- Ca3CuOsO6 (space group #167): r²SCAN density 5.78 g/cm³, energy above competing phases 66 meV/atom, cohesive energy 5.43 eV/atom
- NbGe5 (space group P2/c): r²SCAN density 6.43 g/cm³, energy above competing phases 138 meV/atom, cohesive energy 4.33 eV/atom, states at Fermi level 0.25 per eV per atom
- rock-salt MgSe: r²SCAN density 4.18 g/cm³, energy above competing phases 11 meV/atom, cohesive energy 3.58 eV/atom [expt.: density = 4.21 g/cm³ (rock salt); MgSe (phase not stated): cohesive energy = 662 kJ/mol (heats of formation)]
- Rb2NaMnH6 (space group Fm-3m): r²SCAN density 2.85 g/cm³, energy above competing phases 16 meV/atom, cohesive energy 2.20 eV/atom, states at Fermi level 0.18 per eV per atom